First-principles data

When the gas-phase silylation Pt(MeCp)(CH3)3 + Si2Cl6 → Pt(SiCl3)(MeCp)(CH3)2 + SiCl3CH3 is calculated with transition-state theory with Eckart tunneling on PW6B95-D3(BJ)//ωB97X-D3(BJ) (remark: not checked against measurements; part of the path wasn't followed, so the barrier may be higher; a far lower saddle may exist), the log10 rate constant (cm3 molecule-1 s-1, 100 °C, high-P limit) is -43.5, the log10 rate constant (cm3 molecule-1 s-1, 200 °C, high-P limit) is -37.9, the log10 rate constant (cm3 molecule-1 s-1, 300 °C, high-P limit) is -34.2 and the log10 rate constant (cm3 molecule-1 s-1, 400 °C, high-P limit) is -31.5.
We ran transition-state theory with Eckart tunneling on ωB97M-V//ωB97X-D3(BJ) on the gas-phase reaction WCl5 + SiH3OH → W(OSiH3)Cl4 + HCl (second reactant: a molecular model of a lone silanol, in its smallest model; surface modeled: silica) (remark: not checked against measurements; strong spin-orbit coupling is left out) and found that its log10 rate constant (cm3 molecule-1 s-1, 100 °C, high-P limit) is -14.2, its log10 rate constant (cm3 molecule-1 s-1, 200 °C, high-P limit) is -14.3, its log10 rate constant (cm3 molecule-1 s-1, 300 °C, high-P limit) is -14.3 and its log10 rate constant (cm3 molecule-1 s-1, 400 °C, high-P limit) is -14.2.